Task: estimate the r2SCAN+rVV10 result for a single V adatom on Cu(100).
Answer: exchange-reaction energy with a surface atom -0.334 eV

Q: What does r2SCAN+rVV10 give for a single V adatom on W(100) (remark: the program warned about an electronic state; the slab's magnetism may be an artefact)?
A: The exchange-reaction energy with a surface atom is 0.042 eV.

Q: What does RPBE give for a single Bi adatom on Fe(100)?
A: The exchange-reaction energy with a surface atom is 1.034 eV.